1. Ti2InC (P63/mmc), at the r2SCAN equilibrium geometry: LAK + Boltzmann transport with a constant mean free path (remark: the same calculation in r2SCAN missed its lab check; the mean Hall coefficient's sign depends on the scattering that is assumed; so anisotropic that a polycrystal's value can lie far from the mean) apparent carrier density 1/(e·abs(⟨R_H⟩)) at 295 K 8.07 ×10²² cm⁻³, Hall-effect mobility at 295 K per nm of carrier mean free path 0.395 cm²/Vs
2. CsHg2 (Imma), relaxed using the r2SCAN functional, a the shortest axis and c the longest: r²SCAN + SOC + Boltzmann transport with a constant mean free path (remark: the same calculation in r2SCAN missed its lab check) apparent carrier density 1/(e·abs(⟨R_H⟩)) at 295 K 4.35 ×10²² cm⁻³, Hall-effect mobility at 295 K per nm of carrier mean free path 0.428 cm²/Vs
3. NiP3 (Im-3), r2SCAN structure: r²SCAN + Boltzmann transport with a constant mean free path (remark: this method missed its lab check; the bands' parts of the mean Hall coefficient nearly cancel, so unequal scattering could change even its sign) apparent carrier density 1/(e·abs(⟨R_H⟩)) at 295 K 3.40 ×10²² cm⁻³, Hall-effect mobility at 295 K per nm of carrier mean free path 0.867 cm²/Vs
4. Zr2Au2In (P4/mbm), at the r2SCAN equilibrium geometry: r²SCAN + SOC + Boltzmann transport with a constant mean free path (remark: the same calculation in r2SCAN missed its lab check; so anisotropic that a polycrystal's value can lie far from the mean) apparent carrier density 1/(e·abs(⟨R_H⟩)) at 295 K 5.54 ×10²² cm⁻³, Hall-effect mobility at 295 K per nm of carrier mean free path 0.550 cm²/Vs
5. NiTe (R-3m), at the r2SCAN equilibrium geometry: r²SCAN + SOC + Boltzmann transport with a constant mean free path (remark: the same calculation in r2SCAN missed its lab check; without dispersion, so weakly bound layers or chains may lie too far apart) apparent carrier density 1/(e·abs(⟨R_H⟩)) at 295 K 3.34 ×10²² cm⁻³, Hall-effect mobility at 295 K per nm of carrier mean free path 1.59 cm²/Vs
6. Hf3Ir5B2 (P4/mbm), at the r2SCAN equilibrium geometry: PBEsol + Boltzmann transport with a constant mean free path (remark: the same calculation in r2SCAN missed its lab check; so anisotropic that a polycrystal's value can lie far from the mean; numerically unsure, as it hardly conducts in one direction) apparent carrier density 1/(e·abs(⟨R_H⟩)) at 295 K 0.170 ×10²² cm⁻³
7. CsCl-type ScRu, at the r2SCAN equilibrium geometry: HSE06 + Boltzmann transport with a constant mean free path (remark: the same calculation in r2SCAN missed its lab check) apparent carrier density 1/(e·abs(⟨R_H⟩)) at 295 K 9.93 ×10²² cm⁻³, Hall-effect mobility at 295 K per nm of carrier mean free path 0.865 cm²/Vs
8. Li2AgSn (Fm-3m), at the r2SCAN equilibrium geometry: r²SCAN + SOC + Boltzmann transport with a constant mean free path (remark: the same calculation in r2SCAN missed its lab check; the lattice has imaginary phonons at 295 K in one or more functionals) apparent carrier density 1/(e·abs(⟨R_H⟩)) at 295 K 8.53 ×10²² cm⁻³, Hall-effect mobility at 295 K per nm of carrier mean free path 0.687 cm²/Vs
9. LuRh3B2 (P6/mmm), at the r2SCAN equilibrium geometry: r²SCAN + SOC + Boltzmann transport with a constant mean free path (remark: the same calculation in r2SCAN missed its lab check; may not be converged; so anisotropic that a polycrystal's value can lie far from the mean) apparent carrier density 1/(e·abs(⟨R_H⟩)) at 295 K 4.36 ×10²² cm⁻³, Hall-effect mobility at 295 K per nm of carrier mean free path 1.13 cm²/Vs
10. BaIn2 (Imma), relaxed using the r2SCAN functional, a the shortest axis and c the longest: r²SCAN + Boltzmann transport with a constant mean free path (remark: this method missed its lab check; the bands' parts of the mean Hall coefficient nearly cancel, so unequal scattering could change even its sign) apparent carrier density 1/(e·abs(⟨R_H⟩)) at 295 K 0.653 ×10²² cm⁻³, Hall-effect mobility at 295 K per nm of carrier mean free path 1.55 cm²/Vs
11. HfOsP (P-62m), r2SCAN structure: r²SCAN + Boltzmann transport with a constant mean free path (remark: this method missed its lab check; so anisotropic that a polycrystal's value can lie far from the mean) apparent carrier density 1/(e·abs(⟨R_H⟩)) at 295 K 1.04 ×10²² cm⁻³, Hall-effect mobility at 295 K per nm of carrier mean free path 3.77 cm²/Vs
12. Li4La3Ge4 (Immm), r2SCAN structure, axes a < b < c: r²SCAN + Boltzmann transport with a constant mean free path (remark: this method missed its lab check; so anisotropic that a polycrystal's value can lie far from the mean) apparent carrier density 1/(e·abs(⟨R_H⟩)) at 295 K 0.779 ×10²² cm⁻³, Hall-effect mobility at 295 K per nm of carrier mean free path 2.27 cm²/Vs
13. Mg4Rh7P6 (Im-3m), at the r2SCAN equilibrium geometry: r²SCAN + Boltzmann transport with a constant mean free path (remark: this method missed its lab check) apparent carrier density 1/(e·abs(⟨R_H⟩)) at 295 K 0.673 ×10²² cm⁻³, Hall-effect mobility at 295 K per nm of carrier mean free path 3.06 cm²/Vs
14. A15 V3Sb, at the r2SCAN equilibrium geometry: LAK + Boltzmann transport with a constant mean free path (remark: the same calculation in r2SCAN missed its lab check) apparent carrier density 1/(e·abs(⟨R_H⟩)) at 295 K 0.645 ×10²² cm⁻³, Hall-effect mobility at 295 K per nm of carrier mean free path 2.83 cm²/Vs
15. Cu3Al (Pmmn), geometry optimized at the r²SCAN level, axis convention a < c < b: PBEsol + Boltzmann transport with a constant mean free path (remark: the same calculation in r2SCAN missed its lab check) apparent carrier density 1/(e·abs(⟨R_H⟩)) at 295 K 13.0 ×10²² cm⁻³, Hall-effect mobility at 295 K per nm of carrier mean free path 0.634 cm²/Vs
16. Mo2OsB2 (Pnnm), r2SCAN-relaxed structure, c < a < b: r²SCAN + Boltzmann transport with a constant mean free path (remark: this method missed its lab check; the bands' parts of the mean Hall coefficient nearly cancel, so unequal scattering could change even its sign) apparent carrier density 1/(e·abs(⟨R_H⟩)) at 295 K 7.83 ×10²² cm⁻³, Hall-effect mobility at 295 K per nm of carrier mean free path 0.641 cm²/Vs